First-principles data

optB88-vdW//rev-vdW-DF2 gives the reaction Ni(CH2CHCH2)(Cp)* + H* → Ni(CH2CHCH2)* + CpH* on Al-terminated Ni2Al3(10-11) (remark: this method puts whole depositions too far uphill) a reaction energy (each species adsorbed separately) of -2.71 eV. r2SCAN+rVV10//rev-vdW-DF2 predicts that the reaction MoCpN* + H* → MoN* + CpH* on Mo/N-terminated β-Mo2N(001) (remark: this method puts whole depositions too far uphill) has a reaction energy (each species adsorbed separately) of 0.56 eV. HSE06-D3(BJ)//r2SCAN+rVV10 gives the reaction CH2* → CH* + H* (decomposition of an adsorbed fragment; the group's H moves to a surface Ge atom that is three or more bonds from its site) bridging neighbouring atoms of two dimers in one row (Ge and Ge) on clean Si(001)-2×1 apart from a top layer of Ge (periodic cell with a 2.36 nm² cross section) (remark: not checked against measurements; the surface rearranged as it relaxed) a reaction energy (to the product, at the best site found) of 0.44 eV. r2SCAN+rVV10//rev-vdW-DF2 predicts that the reaction SiH3Cl* → SiH3* + Cl* on Si-terminated IrSi(011) (axes b < a < c) precovered with 2.5 CH2CHCH2 per nm² (simulation cell of 1.57 nm² in the surface plane) (remark: not checked against measurements) has a reaction energy (each species adsorbed separately) of -1.62 eV. rev-vdW-DF2 predicts that breakdown of Hf(CH3O)(CH3) already adsorbed on Hf/N-terminated HfN(100) into Hf(CH3O)* and CH3* (remark: this method puts whole depositions too far uphill) has a reaction energy (each species adsorbed separately) of 1.03 eV. RPBE//rev-vdW-DF2 predicts that the surface step CH3OH* + Br* → CH3O* + HBr* on an Mo(321) slab carrying 6.3 preadsorbed Br atoms per nm² (simulation cell of 1.11 nm² in the surface plane) (remark: not checked against measurements) has a reaction energy (each species adsorbed separately) of 0.33 eV. HSE06-D3(BJ)//r2SCAN+rVV10 predicts that the reaction O-H* + TiCl4 → O-TiCl3* + HCl (first ligand exchange) on hydroxylated bixbyite Y2O3(111), with 3.1 bridging OH per nm² (1.94 nm² cell) (remark: not checked against measurements; other bonds change too) has a reaction energy (from the separated reactants to the separated products) of -2.41 eV and a desorption energy of the gaseous product of 0.35 eV. rev-vdW-DF2 gives the reaction Al(N(CH3)2)3F* → Al(N(CH3)2)2F* + N(CH3)2* on Al-terminated D023-ZrAl3(110) (remark: this method puts whole depositions too far uphill) a reaction energy (each species adsorbed separately) of -1.27 eV.